DFT results

harmonic transition-state theory on optB88-vdW//rev-vdW-DF2 run on the reaction MoO2Cl2* → MoO2Cl* + Cl* on Mo(110) precovered with 5.3 H per nm², 1.12 nm² cell (remark: the same calculation in rev-vdW-DF2 missed its lab check on clean surfaces' barriers; it may split as it lands; may be too fast, as any rise to the separated fragments isn't counted) finished: log10 k_fwd (s⁻¹) at 200 °C = 8.1, log10 k_fwd (s⁻¹) at 300 °C = 8.9, log10 k_fwd (s⁻¹) at 400 °C = 9.5
harmonic transition-state theory on RPBE//rev-vdW-DF2 run on *Ir(CH₂CHCH₂)(CO)₃ + *O → *Ir(CH₂CHCH₂)(CO)₂ + *CO₂ on Ir(111) (remark: a bond is so stretched that an adsorbate may be little more than its pieces; a ligand is bound by another atom than usual; a lower path, on which other bonds change too, may exist; only an estimate, as no saddle converged; further bonds break past the saddle) finished: log10 of the forward rate constant in s⁻¹ at 200 °C, per site at unit coverages = 0.9, log10 of the forward rate constant in s⁻¹ at 300 °C, per site at unit coverages = 3.0, log10 of the forward rate constant in s⁻¹ at 400 °C, per site at unit coverages = 4.4